In$_2$O$_3$ with an amorphous structure, O atom (bonded to 4 In; 3.37 Å from the defect) at interstitial H (charge +1; as a hydroxyl; nearest metals In at 2.6 Å, In at 2.8 Å, In at 2.9 Å, In at 3.2 Å and In at 3.3 Å) by HSE06 on r²SCAN geometries (remark: such values missed their lab check; a learned potential made the glass) => ¹⁷O quadrupolar coupling constant C_Q -1.23 MHz
amorphous multicomponent oxide with In, Ga and Zn cations in a mole ratio of 1:1:2, O atom (bonded to 1 In and 3 Zn; 3.83 Å from the defect) at an O vacancy (charge +2; the missing O was bonded to 1 In and 3 Zn; nearest metals Zn at 2.0 Å, Zn at 2.0 Å, Zn at 2.3 Å, In at 2.4 Å and In at 3.3 Å) by LAK on r²SCAN geometries (remark: such values missed their lab check; a learned potential made the glass; includes a lasting rearrangement of the glass) => ¹⁷O quadrupolar coupling constant C_Q 2.04 MHz
InGaZnO$_4$ with an amorphous structure, O atom (bonded to 1 In and 2 Ga; 3.43 Å from the defect) at an O vacancy (charge +2; the missing O was bonded to 1 In and 2 Ga; nearest metals Ga at 1.9 Å, Ga at 2.2 Å, In at 2.3 Å, Zn at 2.8 Å and Zn at 2.9 Å) by HSE06 on r²SCAN geometries (remark: such values missed their lab check; a learned potential made the glass) => ¹⁷O quadrupolar coupling constant C_Q 5.58 MHz
amorphous multicomponent oxide with In, Ga and Zn cations in a mole ratio of 4:2:3, O atom (bonded to 3 In and 1 Zn at 2.10 to 2.34 Å), defect-free, quenched sample 2 by LAK on r²SCAN geometries (remark: such values missed their lab check; a learned potential made the glass) => ¹⁷O quadrupolar coupling constant C_Q 4.34 MHz
Ga$_2$O$_3$ with an amorphous structure, O atom (neighbours Ga at 1.83 Å (which has 4 O), Ga at 1.85 Å (4 O), Ga at 2.10 Å (5 O); 3.38 Å from the defect) at an O vacancy holding one H (charge +1; as H on metal; the missing O was bonded to 3 Ga; nearest metals Ga at 1.8 Å, Ga at 1.9 Å, Ga at 2.4 Å, Ga at 3.3 Å and Ga at 3.6 Å) by HSE06 on r²SCAN geometries (remark: such values missed their lab check; a learned potential made the glass) => ¹⁷O quadrupolar coupling constant C_Q 5.05 MHz, η (EFG) 0.46
amorphous multicomponent oxide with In, Ga and Zn cations in a mole ratio of 2:1:2, O atom (bonded to 1 In, 1 Ga and 1 Zn; 3.52 Å from the defect) at an O vacancy holding two H (charge +2; as one H on metal and a hydroxyl; the missing O was bonded to 2 In and 2 Zn; nearest metals In at 2.2 Å, In at 2.6 Å, Zn at 2.7 Å, Zn at 3.0 Å and In at 3.8 Å) by HSE06 on r²SCAN geometries (remark: such values missed their lab check; a learned potential made the glass; the structure isn't a minimum in HSE06) => ¹⁷O quadrupolar coupling constant C_Q 4.35 MHz
amorphous ternary oxide containing indium and zinc in a mole ratio of 1 to 3, O atom (bonded to 2 In and 2 Zn at 1.93 to 2.24 Å), defect-free, quenched sample 3 by HSE06 on r²SCAN geometries (remark: such values missed their lab check; a learned potential made the glass) => ¹⁷O quadrupolar coupling constant C_Q 1.68 MHz
amorphous multicomponent oxide with In, Ga and Zn cations in a mole ratio of 5:1:3, O atom (bonded to 4 In; 3.70 Å from the defect) at interstitial H (charge -1; as H on metal; nearest metals In at 2.0 Å, In at 2.0 Å, Zn at 2.4 Å, Zn at 2.8 Å and In at 3.6 Å) by r²SCAN (remark: such values missed their lab check; a learned potential made the glass; usually not the lowest form at this charge) => ¹⁷O quadrupolar coupling constant C_Q 2.60 MHz, η (EFG) 0.48
amorphous ternary oxide containing indium and zinc in a mole ratio of 1 to 1, O atom (bonded to 2 In and 2 Zn; 3.31 Å from the defect) at an O vacancy (charge +2; the missing O was bonded to 1 In and 3 Zn; nearest metals Zn at 1.9 Å, In at 2.1 Å, Zn at 2.2 Å, Zn at 3.1 Å and Zn at 3.2 Å) by r²SCAN (remark: such values missed their lab check; a learned potential made the glass) => ¹⁷O quadrupolar coupling constant C_Q 3.50 MHz, η (EFG) 0.23
amorphous In-Ga-Zn oxide (In:Ga:Zn = 5:1:6), O atom (bonded to 1 In and 3 Zn at 1.96 to 2.18 Å), defect-free, quenched sample 4 by r²SCAN with semicore states (remark: such values missed their lab check; a learned potential made the glass) => ¹⁷O quadrupolar coupling constant C_Q -1.62 MHz
amorphous In-Ga-Zn oxide (In:Ga:Zn = 1:3:2), O atom (bonded to 2 In, 1 Ga and 1 Zn at 1.85 to 2.32 Å), defect-free, quenched sample 7 by r²SCAN with semicore states (remark: such values missed their lab check; a learned potential made the glass) => ¹⁷O quadrupolar coupling constant C_Q -2.78 MHz
amorphous In-Ga-Zn oxide (In:Ga:Zn = 10:1:1), O atom (bonded to 2 In and 1 Ga; 2.93 Å from the defect) at an O vacancy holding two H (charge 0; as two H on metals; the missing O was bonded to 3 In; nearest metals In at 1.7 Å, In at 2.3 Å, In at 2.3 Å, In at 3.1 Å and In at 3.6 Å) by r²SCAN (remark: such values missed their lab check; a learned potential made the glass) => ¹⁷O quadrupolar coupling constant C_Q 4.83 MHz, η (EFG) 0.62